According to WC, HfN (space group P6₃/mmc) has a near-Fermi-level density of states (DOS, window half-width ≈ 0.2 eV) of 0.265 states/eV per atom.